Calculated properties

[r²SCAN] Nb4FeBi2 (space group I4/mcm, tetragonal): plasma frequency ω_p = 1.70 eV, root mean square (RMS) electron velocity on the Fermi surface = 2.28 ×10⁵ m/s, λ × ρ_0 = 43.2 ×10⁻¹⁶ Ω m², lowest Drude plasma frequency = 1.26 eV, maximum Drude plasma frequency = 2.35 eV, ρ × λ (best axis) = 26.7 ×10⁻¹⁶ Ω m²
[r²SCAN] Mg3Au12In (space group P4/mmm, tetragonal): plasma frequency ω_p = 7.03 eV, root mean square (RMS) electron velocity on the Fermi surface = 10.6 ×10⁵ m/s, λ × ρ_0 = 10.9 ×10⁻¹⁶ Ω m², lowest Drude plasma frequency = 6.49 eV, maximum Drude plasma frequency = 7.29 eV, ρ × λ (best axis) = 10.3 ×10⁻¹⁶ Ω m²
[r²SCAN] La6IrPt5 (space group C2/m, monoclinic): plasma frequency ω_p = 4.54 eV, root mean square (RMS) electron velocity on the Fermi surface = 6.43 ×10⁵ m/s, λ × ρ_0 = 16.5 ×10⁻¹⁶ Ω m², lowest Drude plasma frequency = 4.30 eV, maximum Drude plasma frequency = 4.71 eV, ρ × λ (best axis) = 15.7 ×10⁻¹⁶ Ω m²
[r²SCAN] Ag5AuZn6 (space group Cmmm): plasma frequency ω_p = 8.55 eV, root mean square (RMS) electron velocity on the Fermi surface = 13.6 ×10⁵ m/s, λ × ρ_0 = 9.44 ×10⁻¹⁶ Ω m², lowest Drude plasma frequency = 8.30 eV, maximum Drude plasma frequency = 8.76 eV, ρ × λ (best axis) = 9.07 ×10⁻¹⁶ Ω m²
[r²SCAN] ScZrS2 (space group R3m, rhombohedral): plasma frequency ω_p = 3.56 eV, root mean square (RMS) electron velocity on the Fermi surface = 3.58 ×10⁵ m/s, λ × ρ_0 = 14.3 ×10⁻¹⁶ Ω m², lowest Drude plasma frequency = 3.21 eV, maximum Drude plasma frequency = 4.18 eV, ρ × λ (best axis) = 10.1 ×10⁻¹⁶ Ω m²
[r2SCAN+rVV10] Sc4SbTe4 (space group C2/m, monoclinic): plasma frequency ω_p = 2.72 eV, root mean square (RMS) electron velocity on the Fermi surface = 5.13 ×10⁵ m/s, λ × ρ_0 = 34.7 ×10⁻¹⁶ Ω m², lowest Drude plasma frequency = 2.35 eV, maximum Drude plasma frequency = 3.01 eV, ρ × λ (best axis) = 28.5 ×10⁻¹⁶ Ω m²
[r2SCAN+rVV10] PdPtSe4 (space group C2/m, monoclinic): plasma frequency ω_p = 3.01 eV, root mean square (RMS) electron velocity on the Fermi surface = 4.65 ×10⁵ m/s, λ × ρ_0 = 27.1 ×10⁻¹⁶ Ω m², lowest Drude plasma frequency = 2.73 eV, maximum Drude plasma frequency = 3.24 eV, ρ × λ (best axis) = 24.0 ×10⁻¹⁶ Ω m²
[r²SCAN] EuFe2P2 (space group I4/mmm): plasma frequency ω_p = 0.88 eV, root mean square (RMS) electron velocity on the Fermi surface = 1.67 ×10⁵ m/s, λ × ρ_0 = 123 ×10⁻¹⁶ Ω m², lowest Drude plasma frequency = 0.73 eV, maximum Drude plasma frequency = 1.12 eV, ρ × λ (best axis) = 79.7 ×10⁻¹⁶ Ω m²
[r²SCAN] Ca4Au5Si2 (space group P2/m): plasma frequency ω_p = 3.67 eV, root mean square (RMS) electron velocity on the Fermi surface = 5.53 ×10⁵ m/s, λ × ρ_0 = 22.1 ×10⁻¹⁶ Ω m², lowest Drude plasma frequency = 3.17 eV, maximum Drude plasma frequency = 4.00 eV, ρ × λ (best axis) = 20.0 ×10⁻¹⁶ Ω m²
[r²SCAN] La4IrAu (space group P2_1/m, monoclinic): plasma frequency ω_p = 2.80 eV, root mean square (RMS) electron velocity on the Fermi surface = 2.87 ×10⁵ m/s, λ × ρ_0 = 19.7 ×10⁻¹⁶ Ω m², lowest Drude plasma frequency = 2.54 eV, maximum Drude plasma frequency = 3.10 eV, ρ × λ (best axis) = 16.4 ×10⁻¹⁶ Ω m²
[r²SCAN] CaMoRuP2 (space group I-4m2, tetragonal): plasma frequency ω_p = 3.07 eV, root mean square (RMS) electron velocity on the Fermi surface = 3.51 ×10⁵ m/s, λ × ρ_0 = 18.9 ×10⁻¹⁶ Ω m², lowest Drude plasma frequency = 1.66 eV, maximum Drude plasma frequency = 3.58 eV, ρ × λ (best axis) = 14.2 ×10⁻¹⁶ Ω m²
[r²SCAN] BaSrAuGe2Si (space group Fmmm, orthorhombic): plasma frequency ω_p = 1.65 eV, root mean square (RMS) electron velocity on the Fermi surface = 4.39 ×10⁵ m/s, λ × ρ_0 = 80.7 ×10⁻¹⁶ Ω m², lowest Drude plasma frequency = 1.29 eV, maximum Drude plasma frequency = 1.93 eV, ρ × λ (best axis) = 58.4 ×10⁻¹⁶ Ω m²
[r²SCAN] Pt4Zn5Ga2 (space group P2/m, monoclinic): plasma frequency ω_p = 5.67 eV, root mean square (RMS) electron velocity on the Fermi surface = 8.88 ×10⁵ m/s, λ × ρ_0 = 14.2 ×10⁻¹⁶ Ω m², lowest Drude plasma frequency = 5.45 eV, maximum Drude plasma frequency = 5.87 eV, ρ × λ (best axis) = 12.6 ×10⁻¹⁶ Ω m²
[r²SCAN] La5Ni2Ga3 (space group Cmcm, orthorhombic): plasma frequency ω_p = 1.96 eV, root mean square (RMS) electron velocity on the Fermi surface = 2.00 ×10⁵ m/s, λ × ρ_0 = 27.8 ×10⁻¹⁶ Ω m², lowest Drude plasma frequency = 1.72 eV, maximum Drude plasma frequency = 2.24 eV, ρ × λ (best axis) = 22.3 ×10⁻¹⁶ Ω m²
[r²SCAN] Y4Ga2Ge5 (space group P2/m, monoclinic): plasma frequency ω_p = 3.82 eV, root mean square (RMS) electron velocity on the Fermi surface = 6.84 ×10⁵ m/s, λ × ρ_0 = 24.7 ×10⁻¹⁶ Ω m², lowest Drude plasma frequency = 3.10 eV, maximum Drude plasma frequency = 4.79 eV, ρ × λ (best axis) = 17.8 ×10⁻¹⁶ Ω m²
[r²SCAN] Nb3Mo2Au (space group P4/mmm, tetragonal): plasma frequency ω_p = 4.49 eV, root mean square (RMS) electron velocity on the Fermi surface = 3.72 ×10⁵ m/s, λ × ρ_0 = 10.8 ×10⁻¹⁶ Ω m², lowest Drude plasma frequency = 4.20 eV, maximum Drude plasma frequency = 5.01 eV, ρ × λ (best axis) = 10.1 ×10⁻¹⁶ Ω m²
[r²SCAN] Ti6InGa (space group Pm-3): plasma frequency ω_p = 2.07 eV, root mean square (RMS) electron velocity on the Fermi surface = 1.59 ×10⁵ m/s, λ × ρ_0 = 20.6 ×10⁻¹⁶ Ω m²
[r²SCAN] VRu2Zn (space group Cmcm, orthorhombic): plasma frequency ω_p = 3.59 eV, root mean square (RMS) electron velocity on the Fermi surface = 2.99 ×10⁵ m/s, λ × ρ_0 = 12.7 ×10⁻¹⁶ Ω m², lowest Drude plasma frequency = 3.22 eV, maximum Drude plasma frequency = 3.95 eV, ρ × λ (best axis) = 10.3 ×10⁻¹⁶ Ω m²
[r2SCAN+rVV10] InGa2Te4 (space group I-42m): plasma frequency ω_p = 2.97 eV, root mean square (RMS) electron velocity on the Fermi surface = 5.60 ×10⁵ m/s, λ × ρ_0 = 33.2 ×10⁻¹⁶ Ω m², lowest Drude plasma frequency = 1.63 eV, maximum Drude plasma frequency = 3.46 eV, ρ × λ (best axis) = 25.5 ×10⁻¹⁶ Ω m²
[r²SCAN] NdIrSi (space group P213): plasma frequency ω_p = 2.65 eV, root mean square (RMS) electron velocity on the Fermi surface = 4.62 ×10⁵ m/s, λ × ρ_0 = 32.9 ×10⁻¹⁶ Ω m²
[r²SCAN] Ba2RuNbO6 (space group Fm-3m): plasma frequency ω_p = 2.17 eV, root mean square (RMS) electron velocity on the Fermi surface = 2.61 ×10⁵ m/s, λ × ρ_0 = 29.0 ×10⁻¹⁶ Ω m², degree of transport spin polarisation = -100 %
[r²SCAN] Y3Ni4Cu2 (space group C2/m): plasma frequency ω_p = 3.14 eV, root mean square (RMS) electron velocity on the Fermi surface = 3.32 ×10⁵ m/s, λ × ρ_0 = 17.8 ×10⁻¹⁶ Ω m², lowest Drude plasma frequency = 2.35 eV, maximum Drude plasma frequency = 3.86 eV, ρ × λ (best axis) = 12.9 ×10⁻¹⁶ Ω m²
[r²SCAN] Nb2AuSn (space group P4/mmm): plasma frequency ω_p = 4.49 eV, root mean square (RMS) electron velocity on the Fermi surface = 5.71 ×10⁵ m/s, λ × ρ_0 = 15.9 ×10⁻¹⁶ Ω m², lowest Drude plasma frequency = 3.49 eV, maximum Drude plasma frequency = 4.92 eV, ρ × λ (best axis) = 14.2 ×10⁻¹⁶ Ω m²
[r²SCAN] Pt2AgZn3 (space group P4/mmm, tetragonal): plasma frequency ω_p = 6.92 eV, root mean square (RMS) electron velocity on the Fermi surface = 10.7 ×10⁵ m/s, λ × ρ_0 = 12.1 ×10⁻¹⁶ Ω m², lowest Drude plasma frequency = 6.28 eV, maximum Drude plasma frequency = 8.06 eV, ρ × λ (best axis) = 9.73 ×10⁻¹⁶ Ω m²